pristine α-Al2O3(0001), surface Al atom (bonded to 6 O; 0.7 Å below the adsorbate-free surface's top heavy atom) beside reacted GeCl4 (split into Cl3Ge (on Al and O) and Cl (on Al)), coverage 0.73 × 10¹⁴ cm⁻²
functional: r2SCAN+rVV10
remark: other products may be lower
shortest Al–O bond: 1.73 Å
longest Al–O bond length: 2.09 Å